Computed values

We ran RPBE//rev-vdW-DF2 on CH$_{2}$CCCH* → CH$_{2}$CC* + CH* on Rh(211) (remark: not checked against measurements) and found that its reaction energy (each species adsorbed separately) is -0.62 eV.
When tantalum incorporated on the tellurium sublattice (Ta$_{Te}$) in paratellurite (tellurium dioxide) is calculated with DD-RSH-CAM, the distance from the Ta atom to its nearest neighbour, O (charge +1) is 1.76 Å, the displacement of the Ta atom from the lattice site (charge +1) is 0.26 Å, the distance from the Ta atom to its nearest neighbour, O (charge -1) is 1.82 Å and the displacement of the Ta atom from the lattice site (charge -1) is 0.11 Å.
We ran r2SCAN-D4//PBE0-D3(BJ) on the gas-phase reaction InH2(OEt) → InH + EtOH (remark: not checked against measurements) and found that its reaction enthalpy at 298 K is 55.3 kJ/mol.
We ran ωB97M-V//ωB97X-D3(BJ) on the gas-phase dissociation ZnMe(OEt)⁺ → Zn(OEt)⁺ + CH3 (remark: not checked against measurements) and found that its dissociation energy at 0 K is 2.53 eV.
We ran DFT-LDA on polar orthorhombic HfO$_{2}$ (space group 29) with cation-site Ba at 3.12% and compensating O vacancies on 1.56% of the O sublattice ((111) film, -1% biaxial strain, Hf$_{31}$BaO$_{63}$ SQS cell, single domain, axis 1 = long axis, axis 3 ∥ P (fluorite reference)) (remark: not checked against measurements) and found that its piezoelectric constant d33,f of a clamped film (along its normal) is -2.40 pm/V.
We ran r2SCAN + spin-orbit coupling on cubic CdPd$_{3}$O$_{4}$ in Pm$\bar{3}$n (after r2SCAN structural relaxation) (remark: it has a gap, or nearly one, in some functional, so may be no metal) and found that its product ρλ of resistivity and mean free path (constant mean free path) is 127 ×10⁻¹⁶ Ω m².
We ran RPBE on rescaled rev-vdW-DF2 geometries on Sn_Mo in Mo$_{3}$Si(110) (Si-terminated, site depth 4.1 Å) (remark: the same calculation in rev-vdW-DF2 missed its lab check on pure metals) and found that its substitution energy (Sn taken from solid α-Sn, Mo returned to solid Mo) is 2.91 eV.
When substitutional Mo on the Ir site at the 1/2⟨110⟩ 60° dislocation in cubic Ir (iridium) in Fm$\bar{3}$m (dislocation with b = 1/2⟨110⟩ lying along ⟨110⟩ in the (111) slip plane, defect–image distance 8.1 Å along the line) is calculated with r2SCAN on PBEsol geometries (remark: this method missed its lab check in other metals), the binding energy to the dislocation (positive if they attract) is 0.29 eV.
We ran transition-state theory on ωB97M(2)//PBE0-D3(BJ) on the gas-phase reaction Mo(NEt2)4 → MoH(NEt2)3 + EtN=CHMe (remark: not checked against measurements; the saddle lies below the separated products; a ground state's spin is unsure; the products need a change of spin) and found that its log10 of the high-pressure rate constant in s⁻¹ (200 °C) is 1.4, its log10 of the high-pressure rate constant in s⁻¹ (300 °C) is 3.6 and its log10 of the high-pressure rate constant in s⁻¹ (400 °C) is 5.1.
When a Sn atom (in C6H17N3Sn; bonded to 3 N, and to O of the surface) of the adsorbed product of the step O-Sn(NMe2)3* + H → O-Sn(NMe2)2(NMeCH2)* + H2 (earlier: Sn(NMe2)4 binds at O-H and loses NMe2 as HNMe2) on (101) surface of α-cristobalite SiO$_{2}$ with a single-silanol density of 4.9 nm⁻² (at a coverage of 0.61/nm²) is calculated with HSE06 ΔSCF on r2SCAN+rVV10 geometries (remark: not checked against measurements; the product may have lower forms; less sure, as electrons probably drifted into a level that the hole pulls down), the core-level Sn 3d5/2 binding-energy shift (relative to Sn bonded to 4 N in gaseous Sn(NMe2)4) is 1.27 eV.
We ran optB88-vdW//rev-vdW-DF2 on the reaction Al(CH3)3* + RuCl2(CO)3* → Al(CH3)3Cl* + RuCl(CO)3* on Al-terminated RuAl(100) (remark: the same calculation in rev-vdW-DF2 missed its lab check; no saddle, as the path falls straight to the products; the top lies below the separated reactants or products) and found that its energy of the proposed path's top above the separately adsorbed reactants is -0.08 eV.
We ran r2SCAN meta-GGA on a hydroxyl's H at an O vacancy holding two H (charge +2) in a-InGaZnO (In:Ga:Zn = 4:1:1) (remark: such values missed their lab check, which had only other elements; a learned potential made the glass; some sites include a lasting rearrangement of the glass) and found that its size of the quadrupole coupling C_Q of ²H (mean over 4 sites) is 0.216 MHz, its size of the quadrupole coupling C_Q of ²H (lowest of 4 sites) is 0.165 MHz, its size of the quadrupole coupling C_Q of ²H (highest of 4 sites) is 0.283 MHz and its scatter (1σ) of the size of the quadrupole coupling C_Q of ²H (over 4 sites) is 0.055 MHz.
When an isolated pair of neutral Kr and I atoms (lowest electronic state found, relative to the separate atoms) is calculated with scalar-relativistic PBE0 (remark: not checked against measurements), the interaction energy (2.2 Å apart) is 3.900 eV, the interaction energy (2.4 Å apart) is 1.905 eV, the interaction energy (2.6 Å apart) is 0.891 eV, the interaction energy (2.8 Å apart) is 0.394 eV, the interaction energy (3 Å apart) is 0.160 eV and the interaction energy (3.25 Å apart) is 0.040 eV.
When Cl at the Al site in the (111)-oriented Al$_{3}$Sc/TiN coincidence-lattice interface with Ti-terminated TiN (area per solute 0.87 nm², supercell with 1:4 surface cells, rotation angle 0°, in-plane strains in TiN of -3.4% and -3.4%) is calculated with r2SCAN meta-GGA (remark: this method missed its lab check; an idealized interface, with no sites tried inside the TiN; the conductor would break within itself first), the Rice-Wang change in the work of separation per solute atom (negative if embrittling) (solute on the Al3Sc fracture surface) is -2.84 eV and the change in the work of separation per area (solute on the Al3Sc fracture surface) is -0.52 J/m².
We ran r2SCAN meta-GGA on N$_{i}$ migration in monoclinic gallium(III) oxide (path: the lowest for long-range travel along one line, charge +3) (remark: a rival form or path lies close; not checked against measurements) and found that its migration barrier at a hydrostatic volume change of -1.5% is 0.623 eV, its migration barrier at a hydrostatic volume change of +1.5% is 0.624 eV, its migration barrier at -2% biaxial strain in the (001) plane is 0.741 eV, its migration barrier at -1% strain under uniaxial stress along [100] is 0.600 eV and its migration barrier at +1% strain under uniaxial stress along [100] is 0.637 eV.
When CH$_{3}$CCH adsorbate on the silicon-terminated (111) face of TiSi$_{2}$ in the C54 structure is calculated with detailed balance with unit sticking on optB88-vdW//rev-vdW-DF2 (remark: the same calculation in rev-vdW-DF2 missed its lab check on binding energies), the log10 of the desorption rate constant in s⁻¹ (200 °C) is -6.4, the log10 of the desorption rate constant in s⁻¹ (300 °C) is -2.3 and the log10 of the desorption rate constant in s⁻¹ (400 °C) is 0.7.
We ran HISS on N occupying the oxygen site in a-In$_{2}$O$_{3}$ (O site with In nearest neighbors at 2.06, 2.08, 2.19 and 2.24 Å before doping, E$_{C}$ − E$_{F}$ = 0, energies referred to ½N$_{2}$ and ½O$_{2}$) (remark: a learned potential made the glass; not checked against measurements, and a related check on crystals missed; one site in one model) and found that its formation energy (charge +1) is 6.15 eV and its formation energy (charge -1) is 4.22 eV.
We ran transition-state theory on HSE06-D3(BJ)//r2SCAN+rVV10 on the reaction Ru(PhEt)(Et-chd) → Ru(PhEt)* + Et-chd (Ru(PhEt)(Et-chd) = (1-ethyl-1,4-cyclohexadiene)(ethylbenzene)ruthenium) on β-Si$_{3}$N$_{4}$(0001) with mixed OH/NH termination (6.0 and 6.0 groups per nm², respectively) (1.50 nm² surface unit cell, gas-phase pressure of 10 Pa) (remark: r2SCAN+rVV10 missed its lab check on sticking probabilities; a lower path may exist; from a constrained structure, not a true saddle; the slab has a lower form; with estimated vibrations) and found that its log10 of the rate constant of the reaction from the adsorbed state in s⁻¹ (250 °C) is -13.7.
When CrB-type yttrium monosilicide in Cmcm is calculated with RPBE + Boltzmann transport (remark: the same calculation in r2SCAN missed its lab check), the phonon-limited resistivity at 673 K (along a) is 180 μΩ cm, the phonon-limited resistivity at 673 K (along b) is 95.6 μΩ cm, the phonon-limited resistivity at 673 K (along c) is 29.5 μΩ cm and the phonon-limited resistivity at 673 K (averaged over directions) is 60.2 μΩ cm.
We ran ωB97M-V/SMD//B3LYP-D4 with no outer waters on B(C$_{6}$H$_{4}$O$_{2}$)(OH)$_{2}$⁻ (aq) (tetrahedral, singlet, ligand bound by 2 phenolic O; ligand, in any protonation state: catecholate) and found that its HOMO energy is -7.677 eV, its LUMO energy (may be a diffuse state) is 0.844 eV, its continuum solvation energy is -255.1 kJ/mol and its dipole moment (about the center of mass) is 6.73 D.
When the etch step (*Si)2(*SiH)Si(NH2) + HF(g) + H2O(g) → (*Si)2SiF(NH2) + *SiH2 + H2O(g) (HF breaking the Si-Si dimer bond, with H2O as the proton's relay) on (NH$_{2}$ + H)/Si(100)-(2×1) (one pair on each dimer, every NH$_{2}$ on the same side of the row) (periodic slab with a lateral area of 1.18 nm²) is calculated with HSE06-D3(BJ)//r2SCAN+rVV10 with a ωB97M-V cluster correction (remark: not checked against measurements), the co-adsorption energy of both molecules before reaction (negative if bound) is -1.24 eV, the reaction energy (from the separated reactants to the separated products) is -1.63 eV, the reaction energy (from the separated reactants to the adsorbed products, before desorption) is -2.01 eV and the desorption energy of the gaseous product is 0.37 eV.
We ran ωB97M(2)//PBE0-D3(BJ) on the gas-phase reaction Fe(C4H6)(CO)3 → Fe(C4H6)(CO)2 + CO (C4H6: butadiene) (remark: this method missed its lab check; far from the other functionals; a ground state's spin is unsure) and found that its bond dissociation enthalpy at 298 K is 325.1 kJ/mol.
We ran DD-RSH-CAM on scandium incorporated on the indium sublattice (Sc$_{In}$) in rhombohedral ZnInGaO$_{4}$ (indium gallium zinc oxide) in R3m (remark: the carriers may be the host's own; a charge may not be stable; a further charge may be stable) and found that its highest stable charge is 2 e.
We ran PBEsol on HSE06 geometries on an O vacancy with added N (charge +1; 5.2 Å into the amorphous Al2O3 from the interface; nearest its centre are N at 0.0 Å, O at 1.5 Å and Al at 1.9 Å) in a stack of amorphous Al2O3 on amorphous In3GaZn2O8 (remark: atoms' shifts narrowly missed their lab check; one small model of the interface; includes a wider rearrangement of the stack) and found that its initial-state Al 2p binding-energy shift caused by the defect (one atom 3.2 Å from the defect's centre) is 0.54 eV, its initial-state O 1s binding-energy shift caused by the defect (one atom 3.3 Å from the defect's centre) is 0.36 eV and its initial-state Al 2p binding-energy shift caused by the defect (one atom 3.4 Å from the defect's centre) is 0.16 eV.
When Zn on Mg's site in MgO in Fm-3m is calculated with r2SCAN with HSE06 band edges + a polaron self-interaction correction (remark: may be too deep; the host's gap may be too narrow), the transition level above valence band (+1/0) is 0.94 eV and the transition level below conduction band (+1/0) is 5.60 eV.
We ran rev-vdW-DF2 on CH$_{2}$CN(ads) on W(110) (remark: this method missed its lab check) and found that its formation energy (against CH4(g), NH3(g) and H2(g)) is 0.97 eV.
We ran r2SCAN+rVV10 on 6.25% Si-substituted monoclinic HfO$_{2}$, P21/c, with dopant layers occupying successive neighbouring cation planes perpendicular to c of the polar phase (Hf$_{30}$Si$_{2}$O$_{64}$ cell at its equilibrium lattice parameters) (remark: not checked against measurements) and found that its mean optical permittivity is 4.49.
We ran r2SCAN+rVV10 on a freestanding ZrO$_{2}$ membrane with (010) faces and 2 cation layers, derived from the centrosymmetric Pbcn polymorph (indexed with a = 5.0 Å, b = 5.6 Å, c = 5.2 Å, no adsorbates) (remark: this method missed its lab check; the Pbcn crystal isn't quite a minimum; the film left that phase as it relaxed, and what it became depends on the search) and found that its change from the bulk in the spacing between cation layers 1 and 2 (counted from the surface, mean of both faces) is -3.5 %.
When the aqueous reaction of water with the SiO$_{2}$ model cluster SiF$_{3}$-OSi(OSiH$_{3}$)$_{3}$ that breaks the Si–O bond (pure water, 3 explicit water molecules added, via the associative pathway) is calculated with ωB97M-V/C-PCM//B3LYP-D4 (remark: this method missed its lab check), the Gibbs energy of the reactant complex relative to the separated reactants (25 °C) is 16.5 kJ/mol, the Gibbs energy of the first transition state relative to the separated reactants (Si-O forms, 25 °C) is 29.8 kJ/mol, the Gibbs energy of the first intermediate relative to the separated reactants (adduct, 25 °C) is 6.0 kJ/mol, the Gibbs energy of the second transition state relative to the separated reactants (H transfer, 25 °C) is 14.5 kJ/mol, the Gibbs energy of the second intermediate relative to the separated reactants (adduct, 25 °C) is 13.8 kJ/mol and the Gibbs energy of the third transition state relative to the separated reactants (H transfer, 25 °C) is 31.2 kJ/mol.
When an isolated Ni⁰–Te⁰ atom pair (head-on impact, CM-frame energies, lowest electronic state obtained) is calculated with scalar-relativistic Hartree-Fock (remark: not checked against measurements), the distance of closest approach (at 1 eV) is 2.086 Å, the distance of closest approach (at 3 eV) is 1.919 Å, the distance of closest approach (at 10 eV) is 1.653 Å, the distance of closest approach (at 30 eV) is 1.392 Å, the distance of closest approach (at 100 eV) is 1.106 Å and the distance of closest approach (at 300 eV) is 0.872 Å.
We ran optB88-vdW//r2SCAN+rVV10 on the reaction O-H* + Mo(NtBu)2(NMe2)2 → O-Mo(NtBu)2(NMe2)* + HNMe2 (Mo(NtBu)2(NMe2)2 = bis(tert-butylimido)bis(dimethylamido)molybdenum) at a full inhibitor layer of butylphosphonic acid (bound by BuPO3H2 + OH* → PC4H10O3* + H2O; 5.4 per nm²), less one molecule per cell, on a-Al$_{2}$O$_{3}$ with an OH site density of 7.2 sites/nm² (lateral cell area: 1.11 nm²) (remark: not checked against measurements; from a constrained structure, not a true saddle; one patch of a glass that a learned potential made; the reference layer relaxed to a lower form; the slab has a lower form) and found that its transition-state energy (relative to the separated reactants) is 7.75 eV and its shift of the transition-state energy by the inhibitor (inhibited less uninhibited surface, each at its best site) is 9.03 eV.
When an O atom (of a hydroxyl; neighbours In at 2.20 Å (which has 5 O), In at 2.27 Å (6 O), In at 2.42 Å (6 O); H at 0.970 Å; 0.97 Å from the defect) at interstitial H (charge +1; as a hydroxyl; nearest metals In at 2.6 Å, In at 2.7 Å, In at 2.7 Å, Zn at 2.8 Å and Ga at 3.2 Å) in a-InGaZnO (In:Ga:Zn = 2:1:1) is calculated with r2SCAN with a full core hole (remark: such values missed their lab check; a learned potential made the glass), the shift of the onset of the O K-edge absorption (relative to the same atom without the defect) is 2.18 eV and the shift of the centroid of the O K-edge absorption (relative to the same atom without the defect) is 0.80 eV.